Compound & Symmetry & Case & lab value & Method & Remark & Result \\
\hline
TaSe2H & R3m, rhombohedral & neutral tantalum monovacancy, 28-atom supercell & - & PBEsol+SOC & doubtful & net μ_spin per cell 0.070 Bohr magnetons; largest atomic spin magnetic moment 0.128 Bohr magnetons; max. abs. orbital moment on a single atom 0.003 Bohr magnetons \\
iron(III) arsenate (FeAsO4) & Pmn21, orthorhombic & - & FeAsO4 (monoclinic, P21/c): density 4.32 g/cm³ (single crystal, specific gravity) & r2SCAN meta-GGA & not the ground state & lattice parameter along the a axis 5.812 angstrom; lattice parameter b 4.897 angstrom; lattice constant c 4.698 angstrom; density ρ 4.837 g/cm3; avg. NN distance rNN 1.737 angstrom; minimum atomic pair distance r_min 1.670 angstrom \\
Tl2TeCl2Br4 & C2/m & - & - & r²SCAN+rVV10 & - & average volume per atom 30.8 Å³ per atom \\
Au4TiMg & P4/mmm, tetragonal & - & - & DFT (PBEsol) & without LO-TO splitting & highest-frequency Γ mode without LO–TO splitting 252 1/cm \\
ScTa2Ru & Immm & (010) surface, 4.5 Å film & - & DFT-LDA & - & D(E) averaged from about 0.2 eV below to about 0.2 eV above EF 1.235 states/eV per atom \\
Ta12OsRu3 & I4/mmm & - & - & optB86b-vdW & - & average volume per atom 16.8 Å³ per atom \\
PdRuZr2 & P4/mmm, tetragonal & - & - & DFT (PBEsol) & without LO-TO splitting & highest-frequency Γ mode without LO–TO splitting 229 1/cm \\
IrSb2 & P21/c, monoclinic & (010) surface, slab thickness = 13.1 Å & - & HSE06 hybrid DFT & doubtful: it includes the strain energy of another functional's geometry & surface energy γ 1.28 J/m2 \\
Hf6N2O & P-31m & P substituting for N, 1 in 6 & - & HSE06 hybrid DFT & - & substitution energy E_sub 1.93 eV \\
ordered Cs1.5Rb1.5Bi & P3m1, trigonal & - & - & r2SCAN meta-GGA & - & stiffness matrix element C33 20.10 GPa; stiffness matrix element C44 3.44 GPa; VRH Poisson's ratio 0.286; polycrystalline longitudinal sound velocity 1.974 km/s; transverse acoustic velocity vT in polycrystalline form 1.081 km/s; Debye temperature from elastic constants 94.25 K \\
AgNCO & P21/m, monoclinic & two-dimensional structure, 1 ML & - & r²SCAN+D3(BJ) & - & me* 0.61 m_0 \\
Al6ZnAg3 & P-3m1, trigonal & - & - & PET-OMAD-S (machine-learned potential) & without LO-TO splitting & highest-frequency Γ mode without LO–TO splitting 348 1/cm \\
YLaNa2Te2S2 & P2/m, monoclinic & - & - & PET-OMat-S (machine-learned potential) & doubtful: the cell and its end members may not have kept one structure & ΔH_mix relative to Na2LaYS4 (P2/m) and Na2LaYTe4 (P2/m) 69.13 meV/atom \\
Sn6Au2Mn & Immm, orthorhombic & (001) surface, slab thickness = 7.1 Å & - & HSE06 hybrid DFT & - & calculated energy gap 0.00 eV \\
thallous arsenate (Tl3AsO4) & P63, hexagonal & - & - & HSE06 hybrid DFT & - & average volume per atom 23.7 Å³ per atom \\
PbClI & P4/nmm, tetragonal & - & - & r2SCAN meta-GGA & - & E_f -1.13 eV per atom \\